MACE-MPA-0+D3(BJ) (machine-learned potential) predicts that P2Se3 (space group P-3m1) (remark: without LO-TO splitting) has a top optical phonon of 347 cm⁻¹.
r²SCAN gives Y4Al3GaO12 (space group P-1, no. 2) a highest zone-centre vibration of the computed cell of 723.7 cm⁻¹ and an energy of mixing from YGaO3 and YAlO3 in the Pnma structure of 4.485 meV/atom.
PET-OMAD-S (machine-learned potential) gives Ca3Mg3In2 (space group P-62m) a shear modulus (Hill average) of 14.29 GPa, a Young's modulus (Hill average) of 36.92 GPa, an elastic constant C11 of 53.76 GPa, an elastic constant C12 of 16.74 GPa, an elastic constant C13 of 26.59 GPa and an elastic constant C33 of 29.00 GPa.
PBEsol gives Sn2O (space group P-3m1) an energy of formation of -0.57 eV per atom.
LDA+SOC predicts that ScTiCo4 (space group F-43m, no. 216) has a density of states within about 0.2 eV of the Fermi level of 1.111 states/eV per atom.
SevenNet-0 (machine-learned potential) predicts that Sr2InO4 (space group I4/mmm) (remark: without LO-TO splitting) has a top optical phonon of 594 cm⁻¹.
PBEsol gives Sr4SnGeO8 (space group C2/m, no. 12) (remark: without LO-TO splitting) a top optical phonon of 770 cm⁻¹.
HSE12 predicts that Mg3Zn3S4Se2 (space group P4mm, no. 99) has a calculated smallest direct gap of 2.130 eV.
MACE-MPA-0 (machine-learned potential) predicts that Mg2WPt3 (space group P4/mmm, no. 123) has a lowest optical phonon at the zone centre (negative if imaginary) of 57.62 cm⁻¹.
PET-MAD-S 1.6 (machine-learned potential) gives MgIn2Se4 (space group I-42m) (+0.8% biaxial strain in the (110) plane) a lowest optical phonon at the zone centre (negative if imaginary) of 65.73 cm⁻¹.
LDA gives Cd2SnPbPSb3 (space group P1, no. 1) an energy of formation of 0.04 eV per atom.
r²SCAN+rVV10 predicts that Sr2NbSnO6 (space group I4/m, no. 87) has a volume of 13.3 Å³ per atom.
HSE06 predicts that CsMgAgTe2 (space group Cmme, no. 67) has a calculated smallest direct gap of 3.228 eV.
PBEsol predicts that Tl2GeSeTe (space group P2_1/m, no. 11) has a transverse speed of sound in a polycrystal of 1.150 km/s and an elastic Debye temperature of 124.1 K.
LDA predicts that ScHf3Zr2 (space group P-62m, no. 189) has a density of states within about 0.2 eV of the Fermi level of 0.699 states/eV per atom.
HSE06 predicts that CdSnTe2 (space group R-3m, no. 166) has a volume of 30.0 Å³ per atom.